Computed values

Compound & System & Theory & Remark & Result \\
\hline
gaseous SO2H2 & name: dihydridodioxosulfur & B2GP-PLYP-D3(BJ)//ωB97X-D3(BJ) & not checked against measurements; the ion is at best metastable & adiabatic ionization energy 11.78 eV; anion vertical detachment energy 1.57 eV \\
gaseous (CF3)2CHOH & name: hexafluoroisopropanol & r2SCAN-D4//ωB97X-D3(BJ) & - & adiabatic ionization energy 10.92 eV \\
gaseous VO & name: vanadium monoxide & r2SCAN-D4//ωB97X-D3(BJ) & - & adiabatic ionization energy 7.60 eV \\
gaseous CHFI2 & name: fluorodiiodomethane & B2GP-PLYP-D3(BJ)//ωB97X-D3(BJ) & not checked against measurements & adiabatic ionization energy (the cation is rearranged) 9.21 eV; vertical electron affinity 0.37 eV; adiabatic electron affinity 1.23 eV \\
gaseous ZnMeF & name: fluoro(methyl)zinc & CCSD(T)//ωB97X-D3(BJ) & not checked against measurements & adiabatic ionization energy 10.66 eV \\
gaseous AlMe(iPr) & name: isopropyl(methyl)aluminium & r2SCAN-D4//ωB97X-D3(BJ) & - & adiabatic ionization energy 6.15 eV \\
gaseous ReO2Cl2 & name: dichlorodioxorhenium & ωB97M-V//ωB97X-D3(BJ) & not checked against measurements & adiabatic ionization energy 9.03 eV; vertical electron affinity 2.65 eV; adiabatic electron affinity 3.03 eV; anion vertical detachment energy 3.39 eV \\
gaseous CFBrI2 & name: bromofluorodiiodomethane & r2SCAN-D4//ωB97X-D3(BJ) & not checked against measurements & adiabatic ionization energy (the cation is rearranged) 9.06 eV; vertical electron affinity 1.27 eV; adiabatic electron affinity 2.15 eV; anion vertical detachment energy 2.73 eV \\
gaseous Sn(NH2)3 & name: triamidotin & ωB97M-V//ωB97X-D3(BJ) & not checked against measurements; a structure keeps a stray imaginary mode & adiabatic ionization energy 6.56 eV \\
gaseous n-C3F7OCH3 & name: heptafluoropropyl methyl ether & ωB97M-V//ωB97X-D3(BJ) & not checked against measurements & adiabatic ionization energy (the cation is in loosely held pieces) 10.97 eV; adiabatic electron affinity (the anion is in loosely held pieces) 0.73 eV \\
gaseous FeO(OH)2 & name: dihydroxooxoiron & CCSD(T)//ωB97X-D3(BJ) & not checked against measurements; a ground state's spin is unsure & adiabatic ionization energy 10.11 eV \\
gaseous MePO3H2 & name: methylphosphonic acid & r2SCAN-D4//ωB97X-D3(BJ) & not checked against measurements & adiabatic ionization energy 9.94 eV \\
gaseous P(tBu)Cl2 & name: (tert-butyl)dichlorophosphine & PBE0-D3(BJ)//ωB97X-D3(BJ) & not checked against measurements & adiabatic ionization energy 8.47 eV; adiabatic electron affinity 0.83 eV; anion vertical detachment energy 2.73 eV \\
gaseous SF2Cl & name: chlorodifluorosulfur & B2GP-PLYP-D3(BJ)//ωB97X-D3(BJ) & - & adiabatic ionization energy 8.15 eV; adiabatic electron affinity 3.46 eV \\
gaseous WF3 & name: tungsten trifluoride & CCSD(T)//ωB97X-D3(BJ) & not checked against measurements; includes a large, rough spin-orbit shift; a ground state's spin is unsure & adiabatic ionization energy 8.51 eV \\
gaseous Mo(NtBu)(NMe2) & name: (tert-butylimido)(dimethylamido)molybdenum & PBE0-D3(BJ)//ωB97X-D3(BJ) & not checked against measurements; a ground state's spin is unsure & adiabatic ionization energy 6.21 eV \\
gaseous BH2(NEt2) & name: (diethylamino)borane & PBE0-D3(BJ)//ωB97X-D3(BJ) & not checked against measurements & adiabatic ionization energy 8.74 eV \\
gaseous IrOCl4 & name: tetrachlorooxoiridium & PBE0-D3(BJ)//ωB97X-D3(BJ) & not checked against measurements & adiabatic ionization energy (the cation is rearranged) 10.16 eV; vertical electron affinity 4.02 eV; adiabatic electron affinity 4.54 eV; anion vertical detachment energy 4.93 eV \\
gaseous Te(OiPr) & name: isopropoxotellurium & ωB97M-V//ωB97X-D3(BJ) & not checked against measurements & adiabatic ionization energy 8.07 eV \\
gaseous TiCl3(NEt2) & name: trichloro(diethylamido)titanium & PBE0-D3(BJ)//ωB97X-D3(BJ) & not checked against measurements; the ion is at best metastable & adiabatic ionization energy 8.41 eV \\
gaseous PtO(OH) & name: hydroxooxoplatinum & r2SCAN-D4//ωB97X-D3(BJ) & not checked against measurements; the double hybrid and the other functionals disagree & adiabatic ionization energy 9.72 eV \\
gaseous SnMe2(NCO) & name: (isocyanato)dimethyltin & ωB97M-V//ωB97X-D3(BJ) & not checked against measurements & adiabatic ionization energy 6.96 eV \\
gaseous ZrO & name: zirconium monoxide & PBE0-D3(BJ)//ωB97X-D3(BJ) & a ground state's spin is unsure & adiabatic ionization energy 6.71 eV \\
gaseous CH3N(CH2)NH2 & - & ωB97M-V//ωB97X-D3(BJ) & not checked against measurements & adiabatic ionization energy 5.60 eV \\
gaseous AlH2F & name: fluorodihydridoaluminium & r2SCAN-D4//ωB97X-D3(BJ) & - & adiabatic ionization energy 10.84 eV \\
gaseous NH2 & name: amino radical & CCSD(T)//ωB97X-D3(BJ) & - & adiabatic ionization energy 11.13 eV \\
gaseous GaBr & name: gallium monobromide & ωB97M-V//ωB97X-D3(BJ) & not checked against measurements & adiabatic ionization energy 9.60 eV; vertical electron affinity 0.14 eV; adiabatic electron affinity 0.28 eV; anion vertical detachment energy 0.39 eV \\
gaseous AlBrI & name: bromoiodoaluminium & CCSD(T)//ωB97X-D3(BJ) & - & adiabatic ionization energy 7.33 eV \\
gaseous AcOnBu & name: butyl acetate & B2GP-PLYP-D3(BJ)//ωB97X-D3(BJ) & not checked against measurements & adiabatic ionization energy (the cation is rearranged) 8.92 eV \\
gaseous B(NHMe)3 & name: tris(methylamino)borane & r2SCAN-D4//ωB97X-D3(BJ) & not checked against measurements & adiabatic ionization energy 7.57 eV \\
gaseous Ta(NEt2) & name: (diethylamido)tantalum & ωB97M-V//ωB97X-D3(BJ) & not checked against measurements; a ground state's spin is unsure & adiabatic ionization energy (the cation is rearranged) 6.45 eV \\
gaseous CoO(OH) & name: hydroxooxocobalt & ωB97M-V//ωB97X-D3(BJ) & not checked against measurements; a ground state's spin is unsure; spin-contaminated & adiabatic ionization energy 10.45 eV \\